We ran r²SCAN+rVV10 on Ag2PdBr4 (P21/c) and found that its total magnetic moment per atom is 0.0 μB/atom. We ran r2SCAN on Li3Ni2SbO6 (C2/m) and found that its total magnetic moment per atom is 0.0 μB/atom. We ran r²SCAN+U on FeNbI6 (P-31m) and found that its total magnetic moment per atom is 0.6 μB/atom. We ran PBE on Li2Zn3S4 (P-43m) and found that its total magnetic moment per atom is 0.0 μB/atom. When GdPt4Cd (F-43m) is calculated with r2SCAN (remark: the magnetic order is undecided), the total magnetic moment per atom is 0.0 μB/atom. When CaPdSn (Pnma) is calculated with PBE, the total magnetic moment per atom is 0.0 μB/atom. We ran r2SCAN on ZrFe4As2 (P42/mnm) and found that its total magnetic moment per atom is 1.4 μB/atom. We ran r2SCAN on Gd5NiPb3 (P63/mcm) and found that its total magnetic moment per atom is 0.0 μB/atom. When CsGaSe2 (I-42d) is calculated with PBE, the total magnetic moment per atom is 0.0 μB/atom. When Li2CuScO4 (I-4m2) is calculated with r2SCAN, the total magnetic moment per atom is 0.0 μB/atom. We ran r2SCAN on Pa4U (C2/m) and found that its total magnetic moment per atom is 0.0 μB/atom. When S-MgCuAl2 is calculated with r2SCAN, the total magnetic moment per atom is 0.0 μB/atom. When Ta2Be3Ga (P63/mmc) is calculated with r2SCAN, the total magnetic moment per atom is 0.0 μB/atom. When RbBaGaBi2 (Cmc21) is calculated with r2SCAN, the total magnetic moment per atom is 0.0 μB/atom. When Li5CuTl2Pb (Cmmm) is calculated with r2SCAN, the total magnetic moment per atom is 0.0 μB/atom. When K2Na2Au3 (P6/mmm) is calculated with PBE, the total magnetic moment per atom is 0.0 μB/atom. We ran r2SCAN on Sr2AlRhO6 (Fm-3m) and found that its total magnetic moment per atom is 0.0 μB/atom. We ran optB86b-vdW on TlLuF4 (Pmc21) and found that its total magnetic moment per atom is 0.0 μB/atom. When NbReSe4 (Cm) is calculated with r²SCAN+rVV10, the total magnetic moment per atom is 0.0 μB/atom. We ran r²SCAN+rVV10 on Rb2TlNbSe4 (I-42m) and found that its total magnetic moment per atom is 0.0 μB/atom. We ran r2SCAN on Hf5Si3B (P63/mcm) and found that its total magnetic moment per atom is 0.0 μB/atom. When CoVO(AsO4) (C2/c) is calculated with HSE06, the total magnetic moment per atom is 0.6 μB/atom. When MnZr2Cl6 (P3m1) is calculated with r²SCAN+U, the total magnetic moment per atom is 0.0 μB/atom. When A15 Ti3Pd is calculated with r2SCAN (remark: the magnetic order is undecided), the total magnetic moment per atom is 0.1 μB/atom. When layered perovskite rubidium lanthanum tantalate is calculated with HSE06, the total magnetic moment per atom is 0.0 μB/atom. We ran r2SCAN on Sr2Ca2Ni3C5 (C2/m) and found that its total magnetic moment per atom is 0.0 μB/atom. When KGeF5 (P63/mmc) is calculated with PBE, the total magnetic moment per atom is 0.0 μB/atom. We ran r2SCAN on SnMo6Se2S6 (R-3) and found that its total magnetic moment per atom is 0.0 μB/atom. When AgBiCd2Se4 (P3m1) is calculated with r2SCAN, the total magnetic moment per atom is 0.0 μB/atom. When Cs4Pu3O12 (I4/mmm) is calculated with r2SCAN, the total magnetic moment per atom is 0.0 μB/atom. When Li3Ga (Fm-3m) is calculated with PBE, the total magnetic moment per atom is 0.0 μB/atom. When Zr2NiAs2 (P63/mmc) is calculated with r²SCAN+rVV10, the total magnetic moment per atom is 0.0 μB/atom.